CH<sub>3</sub>CH<sub>2</sub>CH<sub>2</sub>C on Si-terminated hexagonal MoSi<sub>2</sub>(10-11) was studied in rev-vdW-DF2, where its shortest bond from adsorbate C to surface Si equals 1.89 Å, its shortest bond from adsorbate C to surface Mo equals 2.21 Å and its longest C-C bond length within the adsorbate equals 1.54 Å.
CF3 adsorbed on bare CoSi2(111), ending in a Si-Co-Si trilayer (coverage 0.91 per nm², intact) was studied in r2SCAN+rVV10 (remark: at best metastable, as a reacted form is lower in r2SCAN+rVV10), where its shortest bond from adsorbate C to surface Si equals 1.97 Å and its largest change in C-F bond length on adsorption equals 0.031 Å.
cyclo[C(CH2CH3)CH2CH2CH2CH] adsorbed on Ni/Si-terminated NiSi(010) (axes b < a < c) was studied in rev-vdW-DF2, where its shortest bond from adsorbate C to surface Si equals 1.94 Å and its longest C-C bond length within the adsorbate equals 1.56 Å.
CH<sub>3</sub>CH<sub>2</sub>C on the Si-terminated (111) surface of C54-phase TiSi<sub>2</sub> was studied in rev-vdW-DF2, where its shortest bond from adsorbate C to surface Si equals 1.89 Å, its shortest bond from adsorbate C to surface Ti equals 2.25 Å, its longest C-C bond length within the adsorbate equals 1.55 Å and its longest C-H bond length within the adsorbate equals 1.11 Å.